| Compound | Case | Method | Remark | Result |
|---|---|---|---|---|
| Mo(PhEt) adsorbed on Mo(321) | PhEt: ethylbenzene | r2SCAN+rVV10//rev-vdW-DF2 | the same calculation in rev-vdW-DF2 missed its lab check | reaction energy of formation from solid molybdenum, gaseous CH₄ and gaseous H₂ 5.95 eV |
| CO-precovered Ru(0001) (7.9 CO per nm²) with adsorbed Ru(CO) | slab cell with a surface area of 1.02 nm² | optB88-vdW//rev-vdW-DF2 | the same calculation in rev-vdW-DF2 missed its lab check on clean surfaces; an adsorbed state may be short-lived | formation energy ΔE_f with respect to solid ruthenium and gaseous CH₄, H₂O and H₂ 2.98 eV; E_ads − E_ads(clean surface), positive if weaker 0.85 eV |
| interstitial molecular O₂ in amorphous In₂O₃ | avg. of sites next to voids, E_C − E_F = 0, ref. O₂(g) | DD-PBE0 | a learned potential made the glass; not checked against measurements, and a related check on crystals missed; without dispersion | E_f (q = 0) 1.21 eV; E_f (q = -1) 0.57 eV; E_f (q = -2) 0.20 eV |
| substitutional nitrogen impurity (N_O) in amorphous In-Ga-Zn-O of composition In:Ga:Zn = 3:1:1 | replacing O that was bonded to In at 2.12, 2.24, 2.34 and 2.37 Å, Fermi energy at the conduction band edge, with respect to ½N₂ and ½O₂ | DD-PBE0 | a learned potential made the glass; not checked against measurements, and a related check on crystals missed; one site in one model | E_f (q = -1) 3.78 eV |
| adsorbed PF₂ on Al/Co-terminated CoAl(110) | - | RPBE//rev-vdW-DF2 | the same calculation in rev-vdW-DF2 missed its lab check | formation energy relative to HF(g), PH₃(g) and H₂(g) -2.10 eV |
| dmap adsorbed on Al-terminated θ-CuAl2(001) precovered with 2.7 dmap per nm² | 1.83 nm² cell, dmap: 1-dimethylamino-2-propoxide | rev-vdW-DF2 | this method missed its lab check on clean surfaces; the surface itself rearranges; the layer rearranges into a higher form than its reference, and a lower one may exist; the search may have missed a lower arrangement of the layer | formation energy relative to CH₄(g), H₂O(g), NH₃(g) and H₂(g) 4.18 eV |
| SiBr₂CH₃ on the Si-terminated C49-TiSi₂(021) surface (a < c < b) | - | r2SCAN+rVV10//rev-vdW-DF2 | the same calculation in rev-vdW-DF2 missed its lab check | formation energy relative to CH₄(g), SiH₄(g), HBr(g) and H₂(g) -2.47 eV |
| oxygen vacancy (V_O) in the vicinity of the GeO₂/Ge(001) interface | 2.5 Å deep in amorphous GeO₂ measured from interface 2, site bonded to 2 Ge atoms, Fermi level at the VBM of Ge, O₂ molecules as reservoir | HSE06 | one site in one model; not checked against measurements | E_f (q = +2) 5.07 eV; E_f (q = 0) 3.54 eV; E_f (q = -1) 4.73 eV |
| molecular N₂ at an interstitial site in a-In-Ga-O (In:Ga atomic ratio 1:2) | at a void-edge site hosting molecular N₂ at q = 0, neither N coordinated to a metal, E_F = E_C, N₂ gas reference | HSE06 | a learned potential made the glass; not checked against measurements; without dispersion; one site in one model | E_f (q = 0) 1.53 eV |
| interstitial H near the interface of SiO2 on Si0.75Ge0.25(110) strained to Si | 0.1 Å into the Si0.75Ge0.25 from interface 2, bonded to 2 Si at charge +1, bonded to 1 Si at charge -1, Fermi level at the VBM of Si0.75Ge0.25, against H2 molecules | r²SCAN | one site in one model; not checked against measurements | E_f (q = 0) 1.35 eV; E_f (q = -1) 1.42 eV |
| adsorbed CH₃CNCH₃ on Al/Ni-terminated NiAl(110) | - | optB88-vdW//rev-vdW-DF2 | the same calculation in rev-vdW-DF2 missed its lab check | formation energy relative to CH₄(g), NH₃(g) and H₂(g) 2.62 eV |
| Ni(CH2CHCH2)Cp adsorbed on Si-terminated NiSi2(111) | - | r2SCAN+rVV10//rev-vdW-DF2 | the same calculation in rev-vdW-DF2 missed its lab check | formation energy (against Ni(CH2CHCH2)Cp(g)) -1.94 eV; reaction energy of formation from solid nickel, gaseous CH₄ and gaseous H₂ 8.97 eV |
| Rh(111) with adsorbed PF₂ | - | rev-vdW-DF2 | this method missed its lab check | formation energy relative to HF(g), PH₃(g) and H₂(g) -2.91 eV |
| CHNH₂ surface species on an Al₃Ti(110) slab with aluminum termination | - | rev-vdW-DF2 | this method missed its lab check | formation energy relative to CH₄(g), NH₃(g) and H₂(g) 1.38 eV |
| interstitial F in amorphous In-Ga-Zn-O with an In:Ga:Zn atomic ratio of 4:1:1 | fluoride site in the -1 state, F bound to 2 In (2.19, 2.25 Å), E_F at the CB edge, ref. ½F₂ | HSE06 (relaxed in HSE06) | a learned potential made the glass; not checked against measurements; one site in one model; includes a lasting rearrangement of the glass | E_f (q = -1) -2.79 eV |
| an N vacancy near the interface of pseudomorphic Al0.25Ga0.75N on GaN(0001) | 6.2 Å into the GaN from interface 2, the N face, (000-1), of GaN against Al0.25Ga0.75N, at a site bonded to 4 Ga, Fermi level at the VBM of GaN, against N2 molecules | HISS | one site in one model; not checked against measurements | E_f (q = +3) -0.65 eV; E_f (q = +2) 0.25 eV; E_f (q = +1) 1.10 eV; E_f (q = 0) 4.71 eV; E_f (q = -1) 8.38 eV |